DFT results

Calculations on monoclinic Ca$_{2}$CrSbO$_{6}$ [C2/m, no. 12] (spins parallel) with PBEsol yield a cell length a of 9.405 Å, a b-axis length of 5.455 Å, a lattice parameter c of 5.485 Å, a volumetric mass density of 5.061 g/cc and a mean nearest-neighbour (NN) spacing of 2.042 Å.